Simulation summary

## triclinic GaAlSTeSe (P1)
GGA-PBEsol results
atomic volume: 25.9 Å³/atom

## V14PdIr (Pm-3m)
mBEEF results
atomic volume: 13.2 Å³/atom